DFT results

r2SCAN with a full core hole run on a-InGaZnO4 model prepared by cooling at 270 K/ps, mean spectrum of 8 random O atoms, defect-free, quenched sample 2, 1 eV broadening, energy scale calibrated to ZnO's measured peak (remark: not checked against measurements; a learned potential made the glass) finished: maximum cross-section σ_max of the 1st of 2 O K-edge absorption peaks = 0.95 Mb, O K-edge absorption cross section at the 2nd of 2 peaks = 0.77 Mb